DFT results

r²SCAN+rVV10//rev-vdW-DF2 gives the reaction Ir(C2H4)2(acac)* + O* → Ir(CH3C(O)CHC(CH2)O)(C2H4)2* + OH* on Ir(100) (acac: acetylacetonate) (remark: the same calculation in rev-vdW-DF2 missed its lab check) a transition-state energy relative to the separately adsorbed reactants of 0.61 eV. optB88-vdW//rev-vdW-DF2 gives CH3OH* + Br* -> CH3O* + HBr* on W (110) (remark: the same calculation in rev-vdW-DF2 missed its lab check) a transition-state energy relative to the separately adsorbed reactants of 1.27 eV. RPBE//rev-vdW-DF2 predicts that CH3C(O)CHCCCH* + O* -> CH2C(O)CHCCCH* + OH* on Rh (100) has a transition-state energy relative to the separately adsorbed reactants of 0.97 eV. rev-vdW-DF2 predicts that the reaction Hf(CH3O)(MeCp)2N* + H* → Hf(MeCp)2N* + CH3OH* on Hf/N-terminated HfN(100) (remark: this method missed its lab check; a much lower path may exist) has a transition-state energy relative to the separately adsorbed reactants of 2.65 eV. optB88-vdW//rev-vdW-DF2 gives the reaction Ru(dmbd)(CO)3* + O* → Ru(CH3C(CH)C(CH2)CH3)(CO)3* + OH* on Ru(10-15) (dmbd: 2,3-dimethylbutadiene) (remark: the same calculation in rev-vdW-DF2 missed its lab check; the barrier may be far too high, as the path may not begin at the reactant's lowest pose) a transition-state energy relative to the separately adsorbed reactants of 1.74 eV. rev-vdW-DF2 gives the reaction Mo(CH2CHCH2)Cp(CO)2* + O* → Mo(CH2CHCH2)(CO)2* + cyclo[CH(O)CHCHCHCH]* on Mo(321) (remark: this method missed its lab check; an adsorbate's ring lies on the surface, and has nearly left its metal; the barrier may be far too high, as the path may not begin at the reactant's lowest pose; only an estimate, as no saddle converged) a transition-state energy relative to the separately adsorbed reactants of 2.41 eV.